DFT results

Q: What does r2SCAN+rVV10 give for a shorted capacitor of tetragonal (P4mm) PbTiO3 (001) between Ru(0001) electrodes (11 cation planes thick, ending in TiO2, hcp Ru strained to fit the film, abrupt single-domain model, planes counted from the interface that the polarization points away from) (remark: not checked against measurements)?
A: The polar cation–anion off-centring along the film normal in cation layer 7 is 0.33 angstrom, the polar cation–anion off-centring along the film normal in cation layer 8 is 0.45 angstrom, the polar cation–anion off-centring along the film normal in cation layer 9 is 0.33 angstrom, the polar cation–anion off-centring along the film normal in cation layer 10 is 0.42 angstrom and the polar cation–anion off-centring along the film normal in cation layer 11 is 0.28 angstrom.

Task: estimate the r2SCAN+rVV10 result for a Pd(001) top electrode / P4mm BaTiO3(001) / SrO-terminated SrRuO3(001) bottom electrode stack under short-circuit conditions (film of 17 cation planes, TiO2-terminated on both sides, cubic SrRuO3 perovskite and fcc palladium adopting the film's in-plane lattice, abrupt single-domain model, polarized away from the top interface, planes counted from the interface P points away from) (remark: not checked against measurements).
Answer: polar cation–anion off-centring along the film normal in cation layer 7 0.13 angstrom, polar cation–anion off-centring along the film normal in cation layer 8 0.11 angstrom, polar cation–anion off-centring along the film normal in cation layer 9 0.13 angstrom, polar cation–anion off-centring along the film normal in cation layer 10 0.11 angstrom, polar cation–anion off-centring along the film normal in cation layer 11 0.13 angstrom and polar cation–anion off-centring along the film normal in cation layer 12 0.11 angstrom

Q: What does r2SCAN+rVV10 give for the Mo(110)/wz-Al0.67Sc0.33N(0001)/Mo(110) heterostructure under short-circuit conditions (8 cation planes thick, ordered alloy with zigzag chains of the rarer cation, bcc Mo strained to fit the film, abrupt single-domain model, with Ta in place of the metal of the electrode's first plane at its top interface, polarized toward the top interface, planes counted from the interface that the polarization points away from) (remark: not checked against measurements)?
A: The polar cation–anion off-centring along the film normal in cation layer 7 is 0.51 angstrom and the polar cation–anion off-centring along the film normal in cation layer 8 is 0.55 angstrom.

Q: What does r2SCAN+rVV10 give for a tetragonal P4mm PbTiO3(001) ferroelectric capacitor with Pt(001) electrodes under short-circuit boundary conditions (17 cation planes thick, ending in TiO2, fcc Pt strained to fit the film, abrupt single-domain model, with Al in place of all the outermost cations at its top interface, polarized toward the top interface, reached by spontaneous reversal from the opposite polarity, planes counted from the interface that the polarization points away from) (remark: not checked against measurements)?
A: The polar cation–anion off-centring along the film normal in cation layer 7 is 0.28 angstrom, the polar cation–anion off-centring along the film normal in cation layer 8 is 0.36 angstrom, the polar cation–anion off-centring along the film normal in cation layer 9 is 0.28 angstrom, the polar cation–anion off-centring along the film normal in cation layer 10 is 0.36 angstrom, the polar cation–anion off-centring along the film normal in cation layer 11 is 0.28 angstrom and the polar cation–anion off-centring along the film normal in cation layer 12 is 0.36 angstrom.